A neutral molybdenum vacancy defect in cubic ZrTiMoPd (space group F-43m) (cell size N_atoms = 32) was studied in r2SCAN, where its mean outward shift of the defect site's first shell of neighbours equals -0.021 Å and its largest shift of a host atom equals 0.116 Å.
Within LDA, a 2D sheet of monoclinic ZnPSeS₂ (space group C2/m) (thickness 1 layer) is found to have an ionization potential of 5.99 eV.
Within AM05, gold at the lithium position in cubic LiPd₂ (space group Fd-3m) (1 in every 8 substituted) (remark: doubtful: it includes the strain energy of another functional's geometry) is found to have a substitution energy of 0.92 eV.
orthorhombic ordered Ge₀.₇₅Si₀.₂₅(010) surface (space group Pmm2) (slab thickness 6.5 Å, H-passivated) was studied in PBEsol, where its electron affinity equals 3.67 eV.
Within optB88-vdW, Zn substituting for Pt in Hf4PtPd (space group P4/mmm) (1 in 4) is found to have a density of states within about 0.4 eV of the Fermi level of 0.646 states/eV per atom.
tetragonal Au₂Cu(001) surface (space group I4/mmm) (thickness t = 16.5 Å) was studied in AM05 (remark: doubtful: it includes the strain energy of another functional's geometry), where its surface energy equals 1.12 J/m².
A neutral zinc vacancy defect (site 3 of 4) in trigonal Mg₃Zn₈Sn (space group P3m1) (relative to the pure elements, supercell of 36 atoms) was studied in r2SCAN (remark: doubtful), where its formation energy equals 0.61 eV.
TiAu9 (space group C2/m) was studied in PBEsol, where its volume equals 16.8 Å³ per atom.
Within HSE06, rhombohedral ScZr₂Rh₄Zn(11-20) surface (space group R-3m) (thickness t = 4.5 Å) is found to have a work function of 3.94 eV.
monoclinic Sc₆P₃Sb₂Bi (space group C2/m) was studied in PBEsol, where its volume equals 21.3 Å³ per atom.
Within r2SCAN, rhombohedral Sc₃ZnN (space group R-3c) is found to have a lattice constant a of 6.179 Å, a lattice constant c of 15.18 Å, a density of 4.253 g/cm³, a mean distance to the nearest neighbour of 2.325 Å and a shortest distance between two atoms of 2.205 Å.
Within r2SCAN, monoclinic Sc₃AsSe₂ (space group C2/m) is found to have a volume of 20.6 Å³ per atom.
rhombohedral Mg₄Cu₂Zn(0001) surface (space group R-3m) (thickness t = 21.1 Å) was studied in HSEsol, where its work function equals 3.33 eV.
A neutral O vacancy in BiNbO4 (space group I41/a) (24-atom cell, from the pure elements) was studied in HSE06 (remark: doubtful: it includes the strain energy of another functional's geometry), where its formation energy equals 4.92 eV.
rhombohedral TiCoAl₂ (space group R3m) was studied in PBEsol, where its density of states within about 0.2 eV of the Fermi level equals 0.962 states/eV per atom and its mean Fermi velocity equals 2.260 10⁵ m/s.
Within r2SCAN, a neutral Mg interstitial in Mg2Rh2Zn (space group P4/mbm) (40-atom cell, from the pure elements) is found to have a formation energy of -0.20 eV.
Within evGW0@PBEsol, a neutral tellurium vacancy defect (3-fold site) in monoclinic BiTeO₄ (space group Cc) (cell size N_atoms = 24) (remark: doubtful) is found to have a computed widest gap near the Fermi level of 1.441 eV.
Within PET-OMat-S (machine-learned potential), tetragonal ordered Mg₀.₂₅Cd₀.₂₅Hg₀.₅Te₀.₃₇₅Se₀.₆₂₅ (space group I4mm) is found to have a bulk modulus of 48 GPa.
tetragonal W₂CoPt(100) surface (space group I4/mmm) (thickness t = 5.6 Å) was studied in HSE03+SOC, where its work function equals 4.55 eV.
Within r2SCAN, the (110) surface of Tl5Br4I (space group I4/mmm) (13.3 Å film) is found to have a mean distance to the nearest neighbour of 3.192 Å, a distance between the film's outermost nuclei of 10.44 Å and a shortest distance between two atoms of 3.134 Å.
Gold at the copper position in trigonal Ni₃CuAl₆ (space group P3m1) (1 in every 4 substituted) was studied in r²SCAN+SOC, where its density of states within about 0.4 eV of the Fermi level equals 0.215 states/eV per atom.
Within PBEsol+DMFT, cubic V₄AgTe₈(001) surface (space group F-43m) (thickness t = 10.9 Å) is found to have a largest lasting moment of a d shell in the paramagnet of 1.947 μB and a largest instantaneous moment of a d shell of 2.525 μB.
Tellurium at the iodine position in trigonal Cs₂LiCrI₆ (space group P-3m1) (1 in every 18 substituted) was studied in HSE06 (remark: doubtful), where its computed widest gap near the Fermi level equals 1.490 eV.
Within PBEsol, orthorhombic TaNbSi(110) surface (space group Fmmm) (thickness t = 6.6 Å) is found to have a density of states within about 0.2 eV of the Fermi level of 0.797 states/eV per atom.
Within r2SCAN, a neutral aluminum vacancy defect in cubic ZrPtCuAl (space group F-43m) (cell size N_atoms = 32) is found to have a density of states within about 0.4 eV of the Fermi level of 0.450 states/eV per atom.
Iron at the silicon position in B20 CoSi (1 in every 16 substituted) was studied in MACE-MPA-0 (machine-learned potential), where its substitution energy equals 1.40 eV.
monoclinic PdNi₄Cu₃ (space group P2/c) was studied in PBEsol (remark: doubtful: the average over energy may be far from the value at the Fermi level itself, and can even change the other way), where its spin polarisation near the Fermi level equals -42.90 %.
A neutral Sc-on-Rh antisite in ScRh2Si (space group I4/mmm) (32-atom cell, from the pure elements) was studied in PBEsol, where its formation energy equals 1.72 eV.
Within SG4, tetragonal SrZn₂AlSi(100) surface (space group I4mm) (thickness t = 8.5 Å) is found to have a work function of 3.48 eV.
Within HISS, monoclinic Pd₈PtTe₆ (space group Pm) (middle dopant pair) is found to have a density of states within about 0.4 eV of the Fermi level of 0.397 states/eV per atom.
The (001) surface of ScBiO3 (space group P21/c) (3.8 Å film) was studied in PBEsol, where its electron affinity equals 2.13 eV.
A 2D sheet of monoclinic TiSn₂TaS₈ (space group P2/m) (layer count 3) was studied in optPBE-vdW (remark: doubtful: the cells may differ in a second way, such as a distortion that only some of them made, so their differences needn't come from the stated change), where its work function equals 6.03 eV.